Computed values

alpha-Ga2O3 (space group R-3c), vacancy on O's site, charge +2 by DFT (PBEsol) (remark: a lower structure may have been missed; this charge state may not be the stable one) => radial distance r from the vacancy site to each of the 2 nearest Ga atoms 2.22 Å, Ga–vacancy separation for the 3rd to 4th closest Ga atoms 2.25 Å
gallium monoarsenide, vacancy on the As sublattice, defect charge of +1 by DFT (r2SCAN) (remark: a lower structure may have been missed; this charge state may not be the stable one) => radial distance r from the vacancy site to each of the 2 nearest Ga atoms 2.02 Å, Ga–vacancy separation for the 3rd to 4th closest Ga atoms 2.85 Å